A surface Mo atom (bonded to 10 Mo, and to N of the adsorbate; 0.1 Å above the adsorbate-free surface's top heavy atom) beside intact adsorbed SiMe3(NEt2) on clean (110) surface of molybdenum (adsorbed at an areal density of 0.89/nm²) was studied in r2SCAN+rVV10, where its Mo-Mo bond length (min) equals 2.71 Å, its maximum bond distance r$_{max}$(Mo–Mo) equals 3.20 Å and its length of the Mo-N bond to the adsorbed species equals 2.62 Å.